{"compound": "Cd3S3Te2Zn2(010) surface", "space_group": "Cm", "system": "8.3 Å thick film", "method": "HISS", "ionisation energy [eV]": 6.5}
{"compound": "KNaSe2Zn", "system": "(001) slab, about 8 Å thick, orientation given in the ordered crystal's axes, with oxygen in place of the outermost selenium", "method": "DFT-HSE06", "ionisation energy [eV]": 4.5}
{"compound": "AlGaNSb(010) surface", "space_group": "Cc", "system": "11.2 Å thick film", "method": "DFT-PBEsol", "ionisation energy [eV]": 4.6}
{"compound": "AgInSe2(11-20) surface", "space_group": "R3m", "system": "6.5 Å thick film", "method": "vdW-DF-C09", "ionisation energy [eV]": 5.3}
{"compound": "KHfO3", "space_group": "C2/c", "system": "(110) surface, 7.7 Å film", "method": "DFT-PBEsol", "ionisation energy [eV]": 4.1}
{"compound": "Sn3As2S6", "space_group": "P-3", "system": "(10-11) surface, 8.8 Å film", "method": "DFT-PBEsol", "ionisation energy [eV]": 4.8}
{"compound": "Ag2AlF5", "system": "(010) film, about 14 Å thick (on the ordered crystal's own axes)", "method": "HSEsol", "ionisation energy [eV]": 8.1}
{"compound": "STeW", "space_group": "Pmma", "system": "2D sheet, 2 layers thick", "method": "DFT (LDA)", "ionisation energy [eV]": 4.9}
{"compound": "H4K2Mg(100) surface", "space_group": "I4/mmm", "system": "10.0 Å thick film", "method": "DFT-r2SCAN", "ionisation energy [eV]": 3.8}
{"compound": "Cl6Rb2Te(101) surface", "space_group": "I4/m", "system": "5.9 Å thick film", "method": "DFT (LDA)", "ionisation energy [eV]": 6.5}
{"compound": "As2Cs2Ga2O", "system": "(110) slab, ~8 Å thick, indexed on the ordered crystal's axes", "method": "TASK", "ionisation energy [eV]": 3.0}
{"compound": "AlGaS3", "system": "neutral Ga-on-Al antisite in a sheet, 20 atoms per supercell", "method": "DFT (LDA)", "ionisation energy [eV]": 6.7}
{"compound": "CdPb4S5(001) surface", "space_group": "I4/m", "system": "11.7 Å thick film", "method": "TM", "ionisation energy [eV]": 4.6}
{"compound": "Hg3MgS3Se(11-20) surface", "space_group": "R3m", "system": "6.3 Å thick film", "method": "HISS+SOC", "ionisation energy [eV]": 6.4}
{"compound": "AlBiO4", "space_group": "Cmmm", "system": "(100) surface, 6.5 Å film", "method": "DFT-PBEsol", "ionisation energy [eV]": 7.2}
{"compound": "GeHfO4(001) surface", "space_group": "P21212", "system": "11.0 Å thick film", "method": "MS0", "ionisation energy [eV]": 4.4}
{"compound": "NiS2", "space_group": "P21/c", "system": "2D sheet, 1-layer-thick film", "method": "vdW-DF3-opt2", "ionisation energy [eV]": 5.5}
{"compound": "SrAgBi", "space_group": "F-43m", "system": "(110) surface, 7.5 Å film", "method": "HISS+SOC", "ionisation energy [eV]": 4.0}
{"compound": "Sc2InN3", "space_group": "C2/c", "system": "(010) surface, 4.8 Å film", "method": "DFT-HSE06", "ionisation energy [eV]": 4.4}
{"compound": "SrCa5O6", "space_group": "C2/m", "system": "(010) surface, 10.3 Å film", "method": "DFT-HSE06", "ionisation energy [eV]": 4.5}
{"compound": "ordered TlBr0.8I0.2(110) surface", "space_group": "C2/m", "system": "8.9 Å thick film", "method": "DFT-PBEsol", "ionisation energy [eV]": 5.4}
{"compound": "HgZn4Se2Te3", "space_group": "R3m", "system": "(11-20) surface, 8.5 Å film", "method": "HISS", "ionisation energy [eV]": 6.0}
{"compound": "InSbSe3", "space_group": "Pnma", "system": "(100) surface, 10.1 Å film", "method": "HISS", "ionisation energy [eV]": 6.2}
{"compound": "In3ScSe6Y2(010) surface", "space_group": "C2/m", "system": "6.0 Å thick film", "method": "DFT (LDA)", "ionisation energy [eV]": 4.1}